Computed values

r²SCAN run on Ga2O3 [C2/m], β-gallia-type structure, axes b < c < a, β = 104°, in hydrostatic tension (remark: past the first instability in r2SCAN) finished: hydrostatic tensile stress at a mean linear strain of 4% = 16.7 GPa, hydrostatic tensile stress at a mean linear strain of 4.5% = 17.9 GPa, hydrostatic tensile stress at a mean linear strain of 4.8% = 18.4 GPa